Computed values

Q: What does MACE-MPA-0 (machine-learned potential) give for NiCoLi₂O₄ (C2/m)?
A: The average volume per atom is 8.8 Å3/atom.